DFT results

crystal & symmetry & measured & functional & result \\
\hline
half-Heusler AgMgSb & - & - & DFT-r2SCAN & ΔH$_{f}$ -0.27 eV/atom \\
MgCN2 & R-3m & - & DD-r²SCANH & calculated bandgap 6.64 eV \\
Ba$_{4}$AsS$_{2}$(011) & Cmcm & - & DFT-r2SCAN & E$_{vac}$ − E$_{F}$ 2.28 eV \\
BiSnLa(151) & Cmcm & - & r²SCAN+rVV10 & E$_{surf}$ 1.00 J/m^2 \\
Ni$_{3}$Nb$_{3}$C & Fd$\bar{3}$m & - & DFT-PBEsol & rigidity modulus 105 GPa; tensile modulus 273 GPa \\
NbBi$_{6}$O$_{12}$ & R$\bar{3}$ & - & DFT-r2SCAN & net spin moment 0.00 μB/atom \\
Pt$_{2}$Ba$_{5}$O$_{9}$ & P321 & - & DFT-HSE06 & calculated minimum direct band gap 3.79 eV; ρ 7.62 g cm⁻³; energy above the convex hull of competing phases -8 meV per atom \\
SnRb$_{2}$I$_{6}$ & Fm$\bar{3}$m & - & r²SCAN+rVV10 & ΔH$_{f}$ -1.00 eV/atom \\
Mo$_{2}$W$_{2}$V$_{7}$(40$\bar{1}$) & C2/m & - & DFT-r2SCAN & E$_{surf}$ 2.98 J/m^2 \\
Tl2BaO2 & R-3m & - & DFT-HSE06 & calculated bandgap 2.39 eV \\
NiCoTb$_{3}$ & C2/m & - & DFT-r2SCAN & mean atomic volume 22.4 Å3/atom \\
SnCu$_{2}$Ca$_{2}$ & Cmmm & - & DFT-r2SCAN & mean atomic volume 22.3 Å3/atom \\
MoYC$_{2}$ & Pnma & - & DFT-r2SCAN & ρ 6.66 g cm⁻³; energy above the convex hull of competing phases 30 meV per atom; atomisation energy per atom 6.60 eV/atom; N(E$_{F}$) 0.33 per eV per atom \\
IrFe$_{3}$Sc$_{2}$ & R$\bar{3}$m & - & DFT-r2SCAN & rigidity modulus 79 GPa; tensile modulus 200 GPa \\
VTi$_{2}$O$_{4}$ & Fdd2 & - & r²SCAN+U & ρ 4.71 g cm⁻³; energy above the convex hull of competing phases 49 meV per atom \\
Sn$_{2}$Na$_{2}$O$_{3}$ & I2$_{1}$3 & - & r²SCAN+rVV10 & ΔH$_{f}$ -1.56 eV/atom \\
CaCoN & P42/mmc & - & DFT-r2SCAN & ρ 4.20 g cm⁻³; energy above the convex hull of competing phases -15 meV per atom \\
Zn$_{2}$CaAs$_{2}$ & P$\bar{3}$m1 & - & r²SCAN+rVV10 & ΔH$_{f}$ -0.80 eV/atom \\
tetragonal BaO$_{2}$ & I4/mmm & density 5.43 g/cm³ (tetragonal) & DFT-r2SCAN & ρ 5.55 g cm⁻³ \\
MgCaSi(100) & Pnma & - & DFT-r2SCAN & E$_{surf}$ 0.91 J/m^2 \\
Sb$_{2}$O$_{5}$ & C2/c & - & derived from diffusion Monte Carlo on cohesion (with LDA's fixed nodes) and from the RPA on formation and cohesion (on r²SCAN's orbitals) & amount by which the random phase approximation underestimates the cohesive energy 0.30 eV/atom \\
GaMg & I4$_{1}$/a & - & DFT-PBEsol & rigidity modulus 20 GPa; tensile modulus 54 GPa \\
Sr2(O2)F2 & C2/m & - & r²SCAN+rVV10 & ΔH$_{f}$ -3.20 eV/atom \\
In$_{3}$LaS$_{6}$ & P2$_{1}$/m & - & r²SCAN+rVV10 & net spin moment 0.00 μB/atom \\
GaFe$_{4}$Mn & P$\bar{1}$ & - & PBEsol+DMFT at 600 K with a fixed double counting & magnetic-ion character at the poorer band edge in DMFT, set to 0 if gapless or if a wide band determines the gap 0.00 % \\
Pt$_{2}$La$_{3}$Ca & Pmc2$_{1}$ & - & DFT-r2SCAN & net spin moment 0.00 μB/atom \\
MgB2O4 & C2/c & - & r²SCANh & calculated minimum direct band gap 8.94 eV; ρ 3.36 g cm⁻³; energy above the convex hull of competing phases 31 meV per atom \\
AlSrSi$_{5}$O$_{2}$N$_{7}$ & P1 & - & diffusion Monte Carlo on cohesion (with LDA's fixed nodes) & DMC cohesive energy 6.03 eV/atom \\
Sc$_{5}$CuS$_{8}$ & F$\bar{4}$3m & - & DFT-HSE06 & ΔH$_{f}$ -1.93 eV/atom \\
ordered Mg$_{0.8}$Cd$_{0.2}$O & C2/m & - & G0W0 from r²SCAN & G0W0-corrected r2SCAN minimum direct band gap 5.92 eV; smallest vertical gap minus band gap by single-shot GW on r2SCAN orbitals 0.51 eV \\
Ga$_{2}$SiTe & I$\bar{4}$2d & - & DFT-HSE06 & mean atomic volume 26.0 Å3/atom \\
β-B$_{6}$O & - & - & DFT-r2SCAN & net spin moment 0.00 μB/atom \\